First-principles data

amorphous 2:3:1 indium-gallium-zinc oxide, melt-quench model no. 3, without defects by r2SCAN ΔSCF (remark: such values missed their lab check; a learned potential made the glass) -> change in the mean binding-energy difference O 1s less In 3d (relative to crystalline In2O3) 0.22 eV, change in the mean binding-energy difference O 1s less Ga 2p (relative to crystalline β-Ga2O3) -0.24 eV, change in the mean binding-energy difference O 1s less Zn 2p (relative to crystalline ZnO) -0.34 eV
Pca2₁ HfO$_2$ with 6.25% Mg on cation sites, compensated by vacancies on 3.12% of O sites, (001) layer under equibiaxial strain of -2%, one Hf$_{30}$Mg$_2$O$_{62}$ special quasi-random cell, domain-wall-free polarization reversal through the tetragonal phase by PBEsol (remark: not checked against measurements; the tetragonal structure is distorted) -> switching barrier 43.3 meV per formula unit, energy of the reversed state relative to the start, with the dopants left in place 7.3 meV per formula unit, spontaneous polarization (half the charge switched along c) 51.3 μC/cm²